Calculated properties

rhombohedral LaGeSe3 (space group No. 148), (0001) surface by r2SCAN+rVV10 -> γ_surf 0.12 J/m2